Computed values

r²SCAN+rVV10//rev-vdW-DF2 run on MoF5 adsorbed on Si-terminated Mo3Si(110) precovered with 3.0 N(CH3)2 per nm², 1.35 nm² cell (remark: the same calculation in rev-vdW-DF2 missed its lab check on clean surfaces; the layer rearranges into a higher form than its reference, and a lower one may exist; an adsorbed state may be short-lived) finished: shift in adsorption energy vs. the clean surface (positive if weaker) = 0.20 eV
optB88-vdW//rev-vdW-DF2 run on CH3 adsorbed on Rh(211) precovered with 1.7 (Cp) per nm², 1.78 nm² cell (remark: the same calculation in rev-vdW-DF2 missed its lab check on clean surfaces; the search may have missed a lower arrangement of the layer; the clean surface's cell may differ in width) finished: shift in adsorption energy vs. the clean surface (positive if weaker) = 0.04 eV